Within RPBE//rev-vdW-DF2, an adlayer of atomic B on Ir(111) (1.03 nm² cell) is found to have a mean formation energy per adsorbate (1.0 per nm², against BH3(g) and H2(g)) of -1.15 eV, a mean formation energy per adsorbate (3.9 per nm², against BH3(g) and H2(g)) of -1.07 eV, a mean formation energy per adsorbate (7.8 per nm², against BH3(g) and H2(g)) of -1.00 eV, a mean formation energy per adsorbate (9.7 per nm², against BH3(g) and H2(g)) of -0.98 eV, a mean formation energy per adsorbate (11.6 per nm², against BH3(g) and H2(g)) of -0.99 eV and a mean formation energy per adsorbate (23.3 per nm², against BH3(g) and H2(g)) of -0.89 eV.

acac adlayer on mixed Al/Ni-terminated NiAl(110) (0.94 nm² cell, acac: acetylacetonate) was studied in r²SCAN+rVV10//rev-vdW-DF2 (remark: not checked against measurements), where its mean formation energy per adsorbate (1.1 per nm², against CH4(g), H2O(g) and H2(g)) equals 4.61 eV, its mean formation energy per adsorbate (2.1 per nm², against CH4(g), H2O(g) and H2(g)) equals 4.58 eV, its mean formation energy per adsorbate (3.2 per nm², against CH4(g), H2O(g) and H2(g)) equals 4.75 eV and its mean formation energy per adsorbate (4.3 per nm², against CH4(g), H2O(g) and H2(g)) equals 5.06 eV.

an adlayer of SiH3 on Rh(211) (1.07 nm² cell) was studied in rev-vdW-DF2, where its mean formation energy per adsorbate (2.8 per nm², against SiH4(g) and H2(g)) equals -2.84 eV.

Within optB88-vdW//rev-vdW-DF2, the SiH adlayer on the Si-terminated NiSi2(111) surface (1.15 nm² cell) (remark: not checked against measurements; the surface itself rearranges) is found to have a mean formation energy per adsorbate (7.8 per nm², against SiH4(g) and H2(g)) of -0.31 eV.

Within RPBE//rev-vdW-DF2, an adlayer of CH3O on Al/Ir-terminated IrAl(110) (1.02 nm² cell) (remark: not checked against measurements; the surface itself rearranges; at best metastable in rev-vdW-DF2; may be far too high, as forms that rebuild the surface were set aside) is found to have a mean formation energy per adsorbate (12.7 per nm², against CH4(g), H2O(g) and H2(g)) of 2.08 eV.

Within RPBE//rev-vdW-DF2, the CH3O adlayer on the Si-terminated CoSi2(111) surface (1.12 nm² cell) (remark: not checked against measurements; the surface itself rearranges; the thin slab's top layer has slid) is found to have a mean formation energy per adsorbate (6.3 per nm², against CH4(g), H2O(g) and H2(g)) of 0.80 eV, a mean formation energy per adsorbate (8.1 per nm², against CH4(g), H2O(g) and H2(g)) of 0.86 eV, a mean formation energy per adsorbate (9.0 per nm², against CH4(g), H2O(g) and H2(g)) of 1.10 eV and a mean formation energy per adsorbate (9.9 per nm², against CH4(g), H2O(g) and H2(g)) of 1.25 eV.

Within r²SCAN+rVV10//rev-vdW-DF2, an adlayer of HCOO on Mo(110) (1.12 nm² cell) is found to have a mean formation energy per adsorbate (11.6 per nm², against H2O(g), CH4(g) and H2(g)) of 1.15 eV.

Si adatom overlayer on Pt(111) (1.29 nm² cell) was studied in rev-vdW-DF2 (remark: the surface itself rearranges), where its mean formation energy per adsorbate (11.7 per nm², against SiH4(g) and H2(g)) equals -1.03 eV and its mean formation energy per adsorbate (14.8 per nm², against SiH4(g) and H2(g)) equals -0.86 eV.

an adlayer of CH on Si-terminated Mo3Si(110) (1.35 nm² cell) was studied in r²SCAN+rVV10//rev-vdW-DF2 (remark: not checked against measurements), where its mean formation energy per adsorbate (0.7 per nm², against CH4(g) and H2(g)) equals 1.47 eV, its mean formation energy per adsorbate (3.0 per nm², against CH4(g) and H2(g)) equals 1.46 eV, its mean formation energy per adsorbate (5.9 per nm², against CH4(g) and H2(g)) equals 1.49 eV, its mean formation energy per adsorbate (8.9 per nm², against CH4(g) and H2(g)) equals 1.58 eV and its mean formation energy per adsorbate (11.8 per nm², against CH4(g) and H2(g)) equals 1.66 eV.

Within r²SCAN+rVV10//rev-vdW-DF2, F adlayer on the mixed Ni/Si-terminated NiSi(111) surface (1.16 nm² cell) (remark: not checked against measurements; the surface itself rearranges; at best metastable in rev-vdW-DF2; may be far too high, as forms that rebuild the surface were set aside) is found to have a mean formation energy per adsorbate (14.7 per nm², against F2(g)) of -3.87 eV.

Within rev-vdW-DF2, an atomic O adlayer on the Si/Ti-terminated C54-TiSi2(131) surface (a < b < c) (1.11 nm² cell) (remark: not checked against measurements; the surface itself rearranges; lies above a mixture of thinner and denser layers in rev-vdW-DF2) is found to have a mean formation energy per adsorbate (13.6 per nm², against O2(g)) of -3.87 eV.

an adlayer of (CH3)3CN on Si-terminated tetragonal WSi2(112) (1.66 nm² cell) was studied in RPBE//rev-vdW-DF2 (remark: not checked against measurements; lies above a mixture of thinner and denser layers in rev-vdW-DF2), where its mean formation energy per adsorbate (3.0 per nm², against CH4(g), NH3(g) and H2(g)) equals 4.15 eV.

Within RPBE//rev-vdW-DF2, Si-terminated HfSi(210) (lattice parameters b < c < a) covered with atomic nitrogen (1.07 nm² cell) (remark: not checked against measurements; the surface itself rearranges; lies above a mixture of thinner and denser layers in rev-vdW-DF2) is found to have a mean formation energy per adsorbate (9.4 per nm², against N2(g)) of -0.65 eV.

an adlayer of Me-amd on Sc/Si-terminated ScSi(010) (axes c < a < b) (1.6 nm² cell, Me-amd: N,N'-dimethylacetamidinate) was studied in RPBE//rev-vdW-DF2 (remark: not checked against measurements), where its mean formation energy per adsorbate (0.6 per nm², against CH4(g), NH3(g) and H2(g)) equals 3.74 eV, its mean formation energy per adsorbate (1.3 per nm², against CH4(g), NH3(g) and H2(g)) equals 3.78 eV, its mean formation energy per adsorbate (1.9 per nm², against CH4(g), NH3(g) and H2(g)) equals 3.83 eV, its mean formation energy per adsorbate (2.5 per nm², against CH4(g), NH3(g) and H2(g)) equals 3.90 eV, its mean formation energy per adsorbate (3.1 per nm², against CH4(g), NH3(g) and H2(g)) equals 4.06 eV and its mean formation energy per adsorbate (3.8 per nm², against CH4(g), NH3(g) and H2(g)) equals 4.63 eV.

an adlayer of dmpd on Ru(10-11) (0.93 nm² cell, dmpd: 2,4-dimethylpentadienyl) was studied in optB88-vdW//rev-vdW-DF2 (remark: not checked against measurements), where its mean formation energy per adsorbate (1.1 per nm², against CH4(g) and H2(g)) equals 3.89 eV and its mean formation energy per adsorbate (2.2 per nm², against CH4(g) and H2(g)) equals 4.40 eV.

Within optB88-vdW//rev-vdW-DF2, the (0001) facet of Ti5Si3, Si/Ti-terminated, with adsorbed CN (1.44 nm² cell) (remark: not checked against measurements; the surface itself rearranges; at best metastable in rev-vdW-DF2; lies above a mixture of thinner and denser layers in rev-vdW-DF2; its magnetic state may differ from rev-vdW-DF2's) is found to have a mean formation energy per adsorbate (10.4 per nm², against CH4(g), NH3(g) and H2(g)) of 2.00 eV.